DFT results

diamond cubic Si (Fd-3m), Bi on Si's site next to interstitial Si, charge +1, atom: Bi with 4 Si at 2.62 to 2.66 Å, part of the defect by PBEsol ΔSCF on r2SCAN geometries (remark: such values missed their lab check, which had only other elements; one k-point can split like atoms by about 0.3 eV; the frozen core may make Bi's shifts too large) => Bi 4f core-level binding energy shift relative to substitutional Bi on the Si site in charge state +1 -0.25 eV